Computed values

[HSE06] filled β-cristobalite-type CsTaN2 (#227): total magnetic moment per atom = 0.0 μB per atom
[r2SCAN+rVV10] TlSbO3 (Fd-3m): total magnetic moment per atom = 0.0 μB per atom
[r2SCAN] Sr3BP3 (P63/m): total magnetic moment per atom = 0.0 μB per atom
[r2SCAN] MgCuAl (#63): total magnetic moment per atom = 0.0 μB per atom
[r2SCAN] cubic nickel disulfide: total magnetic moment per atom = 0.0 μB per atom
[r2SCAN+rVV10] TlSeCN (#57): total magnetic moment per atom = 0.0 μB per atom
[r2SCAN+rVV10] ZnAl2GeP4 (#31): total magnetic moment per atom = 0.0 μB per atom
[r2SCAN+rVV10] ZrOSe (#62): total magnetic moment per atom = 0.0 μB per atom